Calculations on the point defect Cl_Se (site 4 of 4) in Mg3Pb4S3Se4 in Cm, #8 (1 of 12 replaced) with N12 (remark: doubtful: it includes the strain energy of another functional's geometry) yield a substitution energy of -0.4 eV.